DFT results

Ni incorporated on the B sublattice (NiB) in zinc-blende BP in F$\bar{4}$3m (net charge +1 e) was studied in DFT (r2SCAN) (remark: rough, as its electronic state depends on the k-points), where its nickel–phosphorus distance for the 2 closest phosphorus neighbors equals 2.08 Å, its Ni–P stretching force constant for the 2 nearest P neighbors equals 13.6 eV/Å², its Ni–P distance (3rd to 4th nearest P atoms) equals 2.14 Å and its Ni–P bond-stretching force constant k (3rd–4th closest P atoms) equals 9.2 eV/Å².